Calculated properties

We ran PBE0-D3(BJ)/SMD//B3LYP-D4 on aqueous-phase silicon–nitrogen bond scission by H3PO4 in silicon oxynitride modeled as the Si(OSiH3)2(OH)-NHSiH3 cluster (3 further explicit waters, etchant at 1 mol/L, associative path) (remark: this method missed its lab check; ωB97M-V's Si-N barriers are far below those from measured etch rates) and found that its largest free energy barrier at 25 °C measured from the reactants or any preceding minimum is 40.8 kJ/mol and its log10 of the pseudo-first-order Eyring rate constant per bond in s⁻¹ at 25 °C and 1 mol/L etchant is 5.6.